Relaxed structures from a DFT study of these cases:
- a 2-atom Ta cluster on Rh(111)
- a single Ta adatom on Rh(111)
- a 3-atom Ta cluster on Rh(111)
- a 4-atom Ta cluster on Rh(111)
- a 5-atom Ta cluster on Rh(111)
- a 6-atom Ta cluster on Rh(111)

They can include metastable forms and reference structures, such as a clean host or a free molecule. Learned potentials proposed many of the starting structures, and made any amorphous part.

A slab (Rh64Ta4, net moment 0.8 μB), relaxed in PBEsol with the first 32 atoms held:
68
Lattice="10.692 0 0 5.346 9.2596 0 0 0 25.047" pbc="T T F"
Rh 1.336 0.772 1.996
Rh 4.01 0.772 1.996
Rh 6.682 0.772 1.996
Rh 9.356 0.772 1.996
Rh 2.673 3.087 1.996
Rh 5.346 3.087 1.996
Rh 8.019 3.087 1.996
Rh 10.692 3.087 1.996
Rh 4.01 5.401 1.996
Rh 6.682 5.401 1.996
Rh 9.356 5.401 1.996
Rh 12.028 5.401 1.996
Rh 5.346 7.716 1.996
Rh 8.019 7.716 1.996
Rh 10.692 7.716 1.996
Rh 13.365 7.716 1.996
Rh 2.673 1.543 4.178
Rh 5.346 1.543 4.178
Rh 8.019 1.543 4.178
Rh 10.692 1.543 4.178
Rh 4.01 3.858 4.178
Rh 6.682 3.858 4.178
Rh 9.356 3.858 4.178
Rh 12.028 3.858 4.178
Rh 5.346 6.173 4.178
Rh 8.019 6.173 4.178
Rh 10.692 6.173 4.178
Rh 13.365 6.173 4.178
Rh 6.682 8.488 4.178
Rh 9.356 8.488 4.178
Rh 12.028 8.488 4.178
Rh 14.702 8.488 4.178
Rh 2.673 0 6.318
Rh 5.353 0.002 6.318
Rh 10.685 0.002 6.318
Rh 4.015 2.32 6.318
Rh 6.679 2.313 6.335
Rh 9.358 2.313 6.336
Rh 12.023 2.32 6.318
Rh 5.332 4.638 6.349
Rh 8.019 4.633 6.335
Rh 10.706 4.638 6.349
Rh 13.365 4.644 6.316
Rh 6.681 6.937 6.317
Rh 9.357 6.937 6.317
Rh 12.041 6.937 6.316
Rh 14.689 6.937 6.316
Rh 13.365 9.243 6.349
Rh 1.339 0.77 8.473
Rh 4.007 0.77 8.473
Rh 6.671 0.789 8.502
Rh 9.367 0.789 8.502
Rh 2.673 3.015 8.489
Rh 5.356 3.067 8.502
Rh 8.019 3.086 8.475
Rh 10.682 3.067 8.502
Rh 6.704 5.403 8.502
Rh 9.334 5.402 8.502
Rh 8.019 7.719 8.473
Rh 5.408 7.752 8.489
Rh 10.63 7.752 8.488
Rh 4.066 5.369 8.617
Rh 11.972 5.369 8.618
Rh 13.365 7.782 8.618
Ta 2.673 4.464 10.473
Ta 4.153 7.027 10.474
Ta 11.886 7.028 10.474
Ta 13.365 6.173 12.37

A slab (Rh64Ta4, net moment 3.5 μB), relaxed in r2SCAN+rVV10 with the first 32 atoms held:
68
Lattice="10.7147 0 0 5.3573 9.2792 0 0 0 25.1" pbc="T T F"
Rh 1.339 0.774 2
Rh 4.019 0.774 2
Rh 6.696 0.774 2
Rh 9.376 0.774 2
Rh 2.679 3.093 2
Rh 5.357 3.093 2
Rh 8.036 3.093 2
Rh 10.715 3.093 2
Rh 4.019 5.412 2
Rh 6.696 5.412 2
Rh 9.376 5.412 2
Rh 12.054 5.412 2
Rh 5.357 7.732 2
Rh 8.036 7.732 2
Rh 10.715 7.732 2
Rh 13.393 7.732 2
Rh 2.679 1.546 4.187
Rh 5.357 1.546 4.187
Rh 8.036 1.546 4.187
Rh 10.715 1.546 4.187
Rh 4.019 3.866 4.187
Rh 6.696 3.866 4.187
Rh 9.376 3.866 4.187
Rh 12.054 3.866 4.187
Rh 5.357 6.186 4.187
Rh 8.036 6.186 4.187
Rh 10.715 6.186 4.187
Rh 13.393 6.186 4.187
Rh 6.696 8.506 4.187
Rh 9.376 8.506 4.187
Rh 12.054 8.506 4.187
Rh 14.733 8.506 4.187
Rh 0 0.002 6.34
Rh 2.679 0.009 6.322
Rh 5.357 0.002 6.34
Rh 8.036 0.008 6.342
Rh 4.013 6.934 6.319
Rh 6.695 6.948 6.293
Rh 9.377 6.948 6.293
Rh 12.059 6.934 6.319
Rh 1.342 2.313 6.373
Rh 4.015 2.313 6.373
Rh 6.688 2.334 6.354
Rh 9.384 2.334 6.354
Rh 2.679 4.625 6.352
Rh 5.37 4.633 6.37
Rh 10.702 4.633 6.37
Rh 8.036 4.659 6.362
Rh 8.036 7.797 8.437
Rh 6.731 0.804 8.52
Rh 9.341 0.804 8.52
Rh 3.979 5.398 8.523
Rh 12.093 5.397 8.523
Rh 13.393 7.726 8.505
Rh 5.227 7.782 8.507
Rh 10.845 7.782 8.507
Rh 5.364 3.112 8.553
Rh 8.036 3.081 8.638
Rh 10.709 3.112 8.553
Rh 1.22 0.743 8.738
Rh 4.137 0.744 8.737
Rh 2.679 3.095 8.702
Rh 6.587 5.486 8.693
Rh 9.485 5.486 8.694
Ta 2.679 1.362 10.431
Ta 8.036 4.739 10.376
Ta 6.675 7.635 10.417
Ta 9.396 7.636 10.417

A slab (Rh64Ta4), relaxed in RPBE with the first 32 atoms held:
68
Lattice="10.9002 0 0 5.4501 9.4399 0 0 0 25.5347" pbc="T T F"
Rh 1.362 0.787 2.035
Rh 4.088 0.787 2.035
Rh 6.812 0.787 2.035
Rh 9.538 0.787 2.035
Rh 2.725 3.147 2.035
Rh 5.45 3.147 2.035
Rh 8.175 3.147 2.035
Rh 10.9 3.147 2.035
Rh 4.088 5.506 2.035
Rh 6.812 5.506 2.035
Rh 9.538 5.506 2.035
Rh 12.262 5.506 2.035
Rh 5.45 7.866 2.035
Rh 8.175 7.866 2.035
Rh 10.9 7.866 2.035
Rh 13.625 7.866 2.035
Rh 2.725 1.573 4.259
Rh 5.45 1.573 4.259
Rh 8.175 1.573 4.259
Rh 10.9 1.573 4.259
Rh 4.088 3.933 4.259
Rh 6.812 3.933 4.259
Rh 9.538 3.933 4.259
Rh 12.262 3.933 4.259
Rh 5.45 6.293 4.259
Rh 8.175 6.293 4.259
Rh 10.9 6.293 4.259
Rh 13.625 6.293 4.259
Rh 6.812 8.653 4.259
Rh 9.538 8.653 4.259
Rh 12.262 8.653 4.259
Rh 14.988 8.653 4.259
Rh 2.725 0.007 6.424
Rh 5.451 0.002 6.444
Rh 8.175 0.008 6.443
Rh 10.9 0.002 6.444
Rh 4.083 7.055 6.422
Rh 6.812 7.07 6.397
Rh 9.538 7.07 6.397
Rh 12.267 7.055 6.422
Rh 1.365 2.353 6.474
Rh 4.086 2.353 6.474
Rh 6.806 2.374 6.457
Rh 9.545 2.374 6.457
Rh 2.725 4.703 6.455
Rh 5.463 4.714 6.472
Rh 8.175 4.739 6.466
Rh 10.887 4.714 6.472
Rh 8.175 7.934 8.584
Rh 13.625 7.859 8.637
Rh 6.849 0.821 8.655
Rh 9.501 0.821 8.655
Rh 5.457 3.166 8.688
Rh 10.894 3.166 8.689
Rh 4.046 5.489 8.657
Rh 12.304 5.489 8.657
Rh 5.318 7.917 8.658
Rh 11.033 7.918 8.657
Rh 8.175 3.145 8.799
Rh 6.698 5.583 8.847
Rh 9.652 5.582 8.847
Rh 1.236 0.756 8.889
Rh 4.213 0.756 8.89
Rh 2.725 3.138 8.863
Ta 2.724 1.37 10.601
Ta 8.175 4.84 10.551
Ta 6.792 7.763 10.58
Ta 9.559 7.763 10.58

A slab (Rh64Ta4, net moment 4.1 μB), relaxed in r2SCAN+rVV10 with the first 32 atoms held:
68
Lattice="10.7147 0 0 5.3573 9.2792 0 0 0 25.1" pbc="T T F"
Rh 1.339 0.774 2
Rh 4.019 0.774 2
Rh 6.696 0.774 2
Rh 9.376 0.774 2
Rh 2.679 3.093 2
Rh 5.357 3.093 2
Rh 8.036 3.093 2
Rh 10.715 3.093 2
Rh 4.019 5.412 2
Rh 6.696 5.412 2
Rh 9.376 5.412 2
Rh 12.054 5.412 2
Rh 5.357 7.732 2
Rh 8.036 7.732 2
Rh 10.715 7.732 2
Rh 13.393 7.732 2
Rh 2.679 1.546 4.187
Rh 5.357 1.546 4.187
Rh 8.036 1.546 4.187
Rh 10.715 1.546 4.187
Rh 4.019 3.866 4.187
Rh 6.696 3.866 4.187
Rh 9.376 3.866 4.187
Rh 12.054 3.866 4.187
Rh 5.357 6.186 4.187
Rh 8.036 6.186 4.187
Rh 10.715 6.186 4.187
Rh 13.393 6.186 4.187
Rh 6.696 8.506 4.187
Rh 9.376 8.506 4.187
Rh 12.054 8.506 4.187
Rh 14.733 8.506 4.187
Rh 2.679 0 6.334
Rh 5.368 0.004 6.33
Rh 10.704 0.004 6.33
Rh 4.027 2.326 6.33
Rh 12.045 2.326 6.33
Rh 13.393 4.653 6.331
Rh 6.695 6.948 6.33
Rh 9.377 6.948 6.33
Rh 12.066 6.953 6.331
Rh 14.721 6.953 6.331
Rh 6.693 2.318 6.358
Rh 9.379 2.318 6.358
Rh 5.343 4.648 6.364
Rh 8.036 4.644 6.358
Rh 10.729 4.648 6.364
Rh 13.393 9.262 6.364
Rh 1.338 0.774 8.5
Rh 4.019 0.774 8.5
Rh 6.686 0.79 8.528
Rh 9.386 0.79 8.528
Rh 2.679 3.002 8.527
Rh 5.367 3.076 8.528
Rh 8.036 3.093 8.507
Rh 10.705 3.076 8.528
Rh 6.716 5.413 8.528
Rh 9.356 5.413 8.528
Rh 8.036 7.731 8.5
Rh 5.436 7.778 8.527
Rh 10.636 7.778 8.527
Rh 4.076 5.379 8.636
Rh 11.996 5.379 8.637
Rh 13.393 7.8 8.636
Ta 2.679 4.487 10.483
Ta 4.151 7.037 10.482
Ta 11.922 7.036 10.483
Ta 13.394 6.187 12.443

A slab (Rh64Ta4, net moment 1.5 μB), relaxed in RPBE with the first 32 atoms held:
68
Lattice="10.9002 0 0 5.4501 9.4399 0 0 0 25.5347" pbc="T T F"
Rh 1.362 0.787 2.035
Rh 4.088 0.787 2.035
Rh 6.812 0.787 2.035
Rh 9.538 0.787 2.035
Rh 2.725 3.147 2.035
Rh 5.45 3.147 2.035
Rh 8.175 3.147 2.035
Rh 10.9 3.147 2.035
Rh 4.088 5.506 2.035
Rh 6.812 5.506 2.035
Rh 9.538 5.506 2.035
Rh 12.262 5.506 2.035
Rh 5.45 7.866 2.035
Rh 8.175 7.866 2.035
Rh 10.9 7.866 2.035
Rh 13.625 7.866 2.035
Rh 2.725 1.573 4.259
Rh 5.45 1.573 4.259
Rh 8.175 1.573 4.259
Rh 10.9 1.573 4.259
Rh 4.088 3.933 4.259
Rh 6.812 3.933 4.259
Rh 9.538 3.933 4.259
Rh 12.262 3.933 4.259
Rh 5.45 6.293 4.259
Rh 8.175 6.293 4.259
Rh 10.9 6.293 4.259
Rh 13.625 6.293 4.259
Rh 6.812 8.653 4.259
Rh 9.538 8.653 4.259
Rh 12.262 8.653 4.259
Rh 14.988 8.653 4.259
Rh 2.725 0 6.434
Rh 5.459 0.002 6.434
Rh 10.891 0.002 6.434
Rh 4.094 2.367 6.434
Rh 12.257 2.367 6.434
Rh 13.625 4.735 6.434
Rh 6.81 7.071 6.434
Rh 9.541 7.071 6.434
Rh 12.276 7.072 6.434
Rh 14.975 7.072 6.434
Rh 6.808 2.357 6.455
Rh 9.542 2.357 6.455
Rh 5.433 4.73 6.468
Rh 8.175 4.725 6.455
Rh 10.917 4.73 6.468
Rh 13.625 9.42 6.467
Rh 1.364 0.785 8.633
Rh 4.086 0.786 8.633
Rh 8.175 3.146 8.635
Rh 8.175 7.868 8.633
Rh 6.802 0.805 8.662
Rh 9.549 0.805 8.662
Rh 2.725 3.061 8.673
Rh 5.461 3.127 8.662
Rh 10.89 3.127 8.662
Rh 6.835 5.506 8.662
Rh 9.516 5.506 8.662
Rh 5.524 7.909 8.672
Rh 10.826 7.909 8.672
Rh 4.149 5.471 8.794
Rh 12.202 5.471 8.794
Rh 13.625 7.937 8.793
Ta 2.726 4.576 10.663
Ta 4.213 7.154 10.662
Ta 12.137 7.153 10.663
Ta 13.626 6.294 12.642

A slab (Rh64Ta5, net moment 1 μB), relaxed in PBEsol with the first 32 atoms held:
69
Lattice="10.692 0 0 5.346 9.2596 0 0 0 25.047" pbc="T T F"
Rh 1.336 0.772 1.996
Rh 4.01 0.772 1.996
Rh 6.682 0.772 1.996
Rh 9.356 0.772 1.996
Rh 2.673 3.087 1.996
Rh 5.346 3.087 1.996
Rh 8.019 3.087 1.996
Rh 10.692 3.087 1.996
Rh 4.01 5.401 1.996
Rh 6.682 5.401 1.996
Rh 9.356 5.401 1.996
Rh 12.028 5.401 1.996
Rh 5.346 7.716 1.996
Rh 8.019 7.716 1.996
Rh 10.692 7.716 1.996
Rh 13.365 7.716 1.996
Rh 2.673 1.543 4.178
Rh 5.346 1.543 4.178
Rh 8.019 1.543 4.178
Rh 10.692 1.543 4.178
Rh 4.01 3.858 4.178
Rh 6.682 3.858 4.178
Rh 9.356 3.858 4.178
Rh 12.028 3.858 4.178
Rh 5.346 6.173 4.178
Rh 8.019 6.173 4.178
Rh 10.692 6.173 4.178
Rh 13.365 6.173 4.178
Rh 6.682 8.488 4.178
Rh 9.356 8.488 4.178
Rh 12.028 8.488 4.178
Rh 14.702 8.488 4.178
Rh 4.024 2.323 6.317
Rh 6.677 2.308 6.345
Rh 9.355 2.315 6.337
Rh 12.022 2.318 6.319
Rh 5.337 4.629 6.346
Rh 8.024 4.633 6.332
Rh 10.706 4.636 6.341
Rh 13.359 4.636 6.317
Rh 6.683 6.944 6.336
Rh 14.698 6.944 6.317
Rh 9.368 6.953 6.341
Rh 12.048 6.956 6.324
Rh 8.019 9.252 6.319
Rh 10.695 9.251 6.318
Rh 13.363 9.256 6.317
Rh 16.034 9.257 6.316
Rh 1.33 0.767 8.489
Rh 3.933 0.796 8.532
Rh 2.656 3.008 8.532
Rh 5.35 3.089 8.529
Rh 8.019 3.103 8.508
Rh 10.684 3.093 8.509
Rh 6.697 5.393 8.507
Rh 9.325 5.383 8.491
Rh 8.021 7.706 8.509
Rh 6.666 0.827 8.577
Rh 9.414 0.821 8.558
Rh 4.049 5.359 8.577
Rh 11.966 5.412 8.622
Rh 5.418 7.742 8.558
Rh 10.67 7.657 8.622
Rh 13.379 7.725 8.557
Ta 13.27 4.485 10.392
Ta 10.519 9.25 10.392
Ta 8.096 0.213 10.494
Ta 4.232 6.906 10.493
Ta 12.24 7.067 10.79

A slab (Rh64Ta5), relaxed in PBEsol with the first 32 atoms held:
69
Lattice="10.692 0 0 5.346 9.2596 0 0 0 25.047" pbc="T T F"
Rh 1.336 0.772 1.996
Rh 4.01 0.772 1.996
Rh 6.682 0.772 1.996
Rh 9.356 0.772 1.996
Rh 2.673 3.087 1.996
Rh 5.346 3.087 1.996
Rh 8.019 3.087 1.996
Rh 10.692 3.087 1.996
Rh 4.01 5.401 1.996
Rh 6.682 5.401 1.996
Rh 9.356 5.401 1.996
Rh 12.028 5.401 1.996
Rh 5.346 7.716 1.996
Rh 8.019 7.716 1.996
Rh 10.692 7.716 1.996
Rh 13.365 7.716 1.996
Rh 2.673 1.543 4.178
Rh 5.346 1.543 4.178
Rh 8.019 1.543 4.178
Rh 10.692 1.543 4.178
Rh 4.01 3.858 4.178
Rh 6.682 3.858 4.178
Rh 9.356 3.858 4.178
Rh 12.028 3.858 4.178
Rh 5.346 6.173 4.178
Rh 8.019 6.173 4.178
Rh 10.692 6.173 4.178
Rh 13.365 6.173 4.178
Rh 6.682 8.488 4.178
Rh 9.356 8.488 4.178
Rh 12.028 8.488 4.178
Rh 14.702 8.488 4.178
Rh 0.017 0.013 6.324
Rh 5.329 0.013 6.324
Rh 6.687 2.322 6.308
Rh 9.351 2.323 6.308
Rh 5.335 4.631 6.326
Rh 8.019 4.637 6.285
Rh 10.703 4.631 6.326
Rh 4.02 6.949 6.321
Rh 6.692 6.94 6.317
Rh 9.346 6.94 6.317
Rh 12.018 6.948 6.323
Rh 13.365 9.258 6.326
Rh 1.35 2.325 6.356
Rh 3.996 2.325 6.356
Rh 2.673 4.63 6.371
Rh 8.019 9.252 6.362
Rh 6.688 0.747 8.491
Rh 9.349 0.746 8.491
Rh 1.357 0.769 8.524
Rh 3.988 0.769 8.524
Rh 6.664 5.317 8.513
Rh 9.374 5.319 8.511
Rh 5.305 7.776 8.538
Rh 10.732 7.776 8.538
Rh 13.365 7.751 8.508
Rh 5.37 2.959 8.567
Rh 8.018 2.985 8.562
Rh 10.668 2.959 8.564
Rh 3.975 5.504 8.609
Rh 12.063 5.504 8.616
Rh 8.019 7.736 8.681
Rh 2.671 3.101 8.959
Ta 4.629 4.168 10.384
Ta 11.381 4.175 10.388
Ta 6.455 6.737 10.408
Ta 9.58 6.744 10.41
Ta 8.025 4.37 10.522

A slab (Rh64Ta5), relaxed in PBEsol with the first 32 atoms held:
69
Lattice="10.692 0 0 5.346 9.2596 0 0 0 25.047" pbc="T T F"
Rh 1.336 0.772 1.996
Rh 4.01 0.772 1.996
Rh 6.682 0.772 1.996
Rh 9.356 0.772 1.996
Rh 2.673 3.087 1.996
Rh 5.346 3.087 1.996
Rh 8.019 3.087 1.996
Rh 10.692 3.087 1.996
Rh 4.01 5.401 1.996
Rh 6.682 5.401 1.996
Rh 9.356 5.401 1.996
Rh 12.028 5.401 1.996
Rh 5.346 7.716 1.996
Rh 8.019 7.716 1.996
Rh 10.692 7.716 1.996
Rh 13.365 7.716 1.996
Rh 2.673 1.543 4.178
Rh 5.346 1.543 4.178
Rh 8.019 1.543 4.178
Rh 10.692 1.543 4.178
Rh 4.01 3.858 4.178
Rh 6.682 3.858 4.178
Rh 9.356 3.858 4.178
Rh 12.028 3.858 4.178
Rh 5.346 6.173 4.178
Rh 8.019 6.173 4.178
Rh 10.692 6.173 4.178
Rh 13.365 6.173 4.178
Rh 6.682 8.488 4.178
Rh 9.356 8.488 4.178
Rh 12.028 8.488 4.178
Rh 14.702 8.488 4.178
Rh 5.335 0.004 6.306
Rh 4.008 2.304 6.306
Rh 6.675 2.31 6.313
Rh 9.348 2.318 6.334
Rh 12.024 2.309 6.323
Rh 2.687 4.633 6.332
Rh 5.34 4.634 6.313
Rh 8.018 4.622 6.334
Rh 10.689 4.628 6.331
Rh 9.349 6.944 6.323
Rh 6.686 6.958 6.317
Rh 12.039 6.955 6.332
Rh 5.359 9.255 6.318
Rh 13.366 9.252 6.313
Rh 2.686 0.007 6.352
Rh 14.696 6.941 6.357
Rh 1.33 0.77 8.497
Rh 6.734 0.752 8.504
Rh 9.405 0.768 8.541
Rh 2.616 3.122 8.519
Rh 5.355 3.14 8.504
Rh 10.693 3.098 8.494
Rh 6.704 5.446 8.54
Rh 9.366 5.396 8.494
Rh 12.032 5.404 8.48
Rh 10.694 7.649 8.52
Rh 5.358 7.723 8.484
Rh 8.015 7.712 8.497
Rh 3.987 0.759 8.65
Rh 4.012 5.421 8.555
Rh 13.383 7.708 8.554
Rh 8.033 3.094 8.733
Ta 8.011 1.367 10.533
Ta 4.006 2.477 10.459
Ta 6.526 3.94 10.532
Ta 10.831 9.177 10.459
Ta 5.997 1.919 12.154

A slab (Rh64Ta5, net moment 2 μB), relaxed in r2SCAN+rVV10 with the first 32 atoms held:
69
Lattice="10.7147 0 0 5.3573 9.2792 0 0 0 25.1" pbc="T T F"
Rh 1.339 0.774 2
Rh 4.019 0.774 2
Rh 6.696 0.774 2
Rh 9.376 0.774 2
Rh 2.679 3.093 2
Rh 5.357 3.093 2
Rh 8.036 3.093 2
Rh 10.715 3.093 2
Rh 4.019 5.412 2
Rh 6.696 5.412 2
Rh 9.376 5.412 2
Rh 12.054 5.412 2
Rh 5.357 7.732 2
Rh 8.036 7.732 2
Rh 10.715 7.732 2
Rh 13.393 7.732 2
Rh 2.679 1.546 4.187
Rh 5.357 1.546 4.187
Rh 8.036 1.546 4.187
Rh 10.715 1.546 4.187
Rh 4.019 3.866 4.187
Rh 6.696 3.866 4.187
Rh 9.376 3.866 4.187
Rh 12.054 3.866 4.187
Rh 5.357 6.186 4.187
Rh 8.036 6.186 4.187
Rh 10.715 6.186 4.187
Rh 13.393 6.186 4.187
Rh 6.696 8.506 4.187
Rh 9.376 8.506 4.187
Rh 12.054 8.506 4.187
Rh 14.733 8.506 4.187
Rh 4.034 2.329 6.329
Rh 12.046 2.323 6.332
Rh 13.387 4.647 6.332
Rh 12.075 6.971 6.339
Rh 14.728 6.959 6.333
Rh 8.035 9.27 6.332
Rh 10.718 9.269 6.333
Rh 13.391 9.276 6.334
Rh 16.066 9.276 6.328
Rh 6.69 2.311 6.367
Rh 9.374 2.319 6.353
Rh 5.347 4.638 6.367
Rh 8.043 4.644 6.353
Rh 10.729 4.648 6.356
Rh 6.696 6.958 6.353
Rh 9.39 6.968 6.356
Rh 1.331 0.769 8.518
Rh 5.362 3.095 8.548
Rh 8.036 3.113 8.533
Rh 10.706 3.101 8.534
Rh 6.715 5.403 8.533
Rh 9.344 5.394 8.52
Rh 8.039 7.721 8.534
Rh 3.933 0.799 8.559
Rh 6.675 0.833 8.611
Rh 9.443 0.827 8.591
Rh 2.659 3.006 8.559
Rh 4.059 5.364 8.61
Rh 13.409 7.742 8.588
Rh 5.439 7.764 8.591
Rh 11.991 5.422 8.656
Rh 10.691 7.673 8.656
Ta 13.289 4.479 10.407
Ta 10.524 9.269 10.408
Ta 8.119 0.226 10.502
Ta 4.256 6.919 10.501
Ta 12.262 7.079 10.815

A slab (Rh64Ta5, net moment 1.3 μB), relaxed in RPBE with the first 32 atoms held:
69
Lattice="10.9002 0 0 5.4501 9.4399 0 0 0 25.5347" pbc="T T F"
Rh 1.362 0.787 2.035
Rh 4.088 0.787 2.035
Rh 6.812 0.787 2.035
Rh 9.538 0.787 2.035
Rh 2.725 3.147 2.035
Rh 5.45 3.147 2.035
Rh 8.175 3.147 2.035
Rh 10.9 3.147 2.035
Rh 4.088 5.506 2.035
Rh 6.812 5.506 2.035
Rh 9.538 5.506 2.035
Rh 12.262 5.506 2.035
Rh 5.45 7.866 2.035
Rh 8.175 7.866 2.035
Rh 10.9 7.866 2.035
Rh 13.625 7.866 2.035
Rh 2.725 1.573 4.259
Rh 5.45 1.573 4.259
Rh 8.175 1.573 4.259
Rh 10.9 1.573 4.259
Rh 4.088 3.933 4.259
Rh 6.812 3.933 4.259
Rh 9.538 3.933 4.259
Rh 12.262 3.933 4.259
Rh 5.45 6.293 4.259
Rh 8.175 6.293 4.259
Rh 10.9 6.293 4.259
Rh 13.625 6.293 4.259
Rh 6.812 8.653 4.259
Rh 9.538 8.653 4.259
Rh 12.262 8.653 4.259
Rh 14.988 8.653 4.259
Rh 4.102 2.368 6.436
Rh 12.257 2.364 6.438
Rh 8.181 4.723 6.449
Rh 13.619 4.727 6.437
Rh 12.283 7.091 6.444
Rh 14.983 7.08 6.437
Rh 8.176 9.433 6.437
Rh 10.904 9.431 6.437
Rh 13.623 9.435 6.437
Rh 16.345 9.436 6.434
Rh 6.806 2.35 6.466
Rh 9.538 2.358 6.455
Rh 5.438 4.719 6.466
Rh 10.917 4.728 6.459
Rh 6.811 7.08 6.455
Rh 9.553 7.09 6.459
Rh 1.355 0.782 8.652
Rh 4.005 0.812 8.714
Rh 9.601 0.842 8.741
Rh 2.706 3.062 8.714
Rh 5.455 3.15 8.685
Rh 8.176 3.166 8.665
Rh 10.891 3.153 8.669
Rh 6.83 5.497 8.665
Rh 9.505 5.487 8.65
Rh 5.53 7.894 8.74
Rh 8.176 7.855 8.669
Rh 13.639 7.874 8.729
Rh 6.795 0.848 8.757
Rh 4.132 5.461 8.757
Rh 12.195 5.515 8.806
Rh 10.874 7.803 8.806
Ta 13.533 4.584 10.578
Ta 10.736 9.427 10.578
Ta 8.25 0.2 10.681
Ta 4.298 7.046 10.68
Ta 12.48 7.205 10.991

A slab (Rh64Ta5, net moment 2.6 μB), relaxed in r2SCAN+rVV10 with the first 32 atoms held:
69
Lattice="10.7147 0 0 5.3573 9.2792 0 0 0 25.1" pbc="T T F"
Rh 1.339 0.774 2
Rh 4.019 0.774 2
Rh 6.696 0.774 2
Rh 9.376 0.774 2
Rh 2.679 3.093 2
Rh 5.357 3.093 2
Rh 8.036 3.093 2
Rh 10.715 3.093 2
Rh 4.019 5.412 2
Rh 6.696 5.412 2
Rh 9.376 5.412 2
Rh 12.054 5.412 2
Rh 5.357 7.732 2
Rh 8.036 7.732 2
Rh 10.715 7.732 2
Rh 13.393 7.732 2
Rh 2.679 1.546 4.187
Rh 5.357 1.546 4.187
Rh 8.036 1.546 4.187
Rh 10.715 1.546 4.187
Rh 4.019 3.866 4.187
Rh 6.696 3.866 4.187
Rh 9.376 3.866 4.187
Rh 12.054 3.866 4.187
Rh 5.357 6.186 4.187
Rh 8.036 6.186 4.187
Rh 10.715 6.186 4.187
Rh 13.393 6.186 4.187
Rh 6.696 8.506 4.187
Rh 9.376 8.506 4.187
Rh 12.054 8.506 4.187
Rh 14.733 8.506 4.187
Rh 5.347 0.003 6.318
Rh 1.334 2.312 6.338
Rh 4.016 2.309 6.318
Rh 6.687 2.314 6.326
Rh 2.694 4.644 6.348
Rh 5.351 4.644 6.328
Rh 8.033 4.633 6.35
Rh 6.7 6.976 6.333
Rh 9.366 6.958 6.338
Rh 12.066 6.97 6.348
Rh 5.373 9.274 6.333
Rh 13.394 9.271 6.328
Rh 2.692 0.007 6.372
Rh 9.368 2.32 6.35
Rh 10.71 4.637 6.351
Rh 14.728 6.957 6.374
Rh 1.333 0.772 8.527
Rh 6.751 0.756 8.531
Rh 2.619 3.13 8.544
Rh 5.369 3.148 8.531
Rh 10.717 3.103 8.522
Rh 9.385 5.41 8.522
Rh 12.059 5.416 8.507
Rh 5.37 7.74 8.512
Rh 8.032 7.728 8.527
Rh 10.717 7.662 8.545
Rh 9.43 0.766 8.574
Rh 4.02 5.433 8.58
Rh 6.718 5.464 8.573
Rh 13.412 7.724 8.58
Rh 3.992 0.758 8.673
Rh 8.056 3.104 8.76
Ta 4.009 2.485 10.475
Ta 10.853 9.189 10.475
Ta 8.035 1.37 10.551
Ta 6.543 3.955 10.551
Ta 6.003 1.92 12.193

A slab (Rh64Ta5), relaxed in RPBE with the first 32 atoms held:
69
Lattice="10.9002 0 0 5.4501 9.4399 0 0 0 25.5347" pbc="T T F"
Rh 1.362 0.787 2.035
Rh 4.088 0.787 2.035
Rh 6.812 0.787 2.035
Rh 9.538 0.787 2.035
Rh 2.725 3.147 2.035
Rh 5.45 3.147 2.035
Rh 8.175 3.147 2.035
Rh 10.9 3.147 2.035
Rh 4.088 5.506 2.035
Rh 6.812 5.506 2.035
Rh 9.538 5.506 2.035
Rh 12.262 5.506 2.035
Rh 5.45 7.866 2.035
Rh 8.175 7.866 2.035
Rh 10.9 7.866 2.035
Rh 13.625 7.866 2.035
Rh 2.725 1.573 4.259
Rh 5.45 1.573 4.259
Rh 8.175 1.573 4.259
Rh 10.9 1.573 4.259
Rh 4.088 3.933 4.259
Rh 6.812 3.933 4.259
Rh 9.538 3.933 4.259
Rh 12.262 3.933 4.259
Rh 5.45 6.293 4.259
Rh 8.175 6.293 4.259
Rh 10.9 6.293 4.259
Rh 13.625 6.293 4.259
Rh 6.812 8.653 4.259
Rh 9.538 8.653 4.259
Rh 12.262 8.653 4.259
Rh 14.988 8.653 4.259
Rh 5.44 0.004 6.422
Rh 4.086 2.349 6.422
Rh 1.358 2.353 6.441
Rh 6.802 2.354 6.429
Rh 2.74 4.722 6.449
Rh 5.444 4.723 6.431
Rh 10.896 4.717 6.449
Rh 6.816 7.094 6.436
Rh 9.53 7.079 6.441
Rh 12.273 7.091 6.449
Rh 5.464 9.436 6.436
Rh 13.625 9.433 6.432
Rh 2.739 0.008 6.472
Rh 9.529 2.362 6.454
Rh 8.172 4.711 6.453
Rh 14.982 7.077 6.475
Rh 12.266 5.508 8.641
Rh 5.463 7.874 8.645
Rh 1.355 0.785 8.659
Rh 6.869 0.765 8.678
Rh 9.592 0.781 8.723
Rh 2.664 3.184 8.696
Rh 5.46 3.206 8.678
Rh 10.904 3.158 8.656
Rh 4.089 5.528 8.715
Rh 9.55 5.503 8.656
Rh 6.835 5.556 8.722
Rh 10.902 7.794 8.696
Rh 8.17 7.86 8.659
Rh 13.645 7.857 8.715
Rh 4.06 0.771 8.827
Rh 8.195 3.158 8.919
Ta 4.098 2.519 10.644
Ta 11.043 9.37 10.644
Ta 8.153 1.403 10.726
Ta 6.654 4.001 10.726
Ta 6.109 1.956 12.393
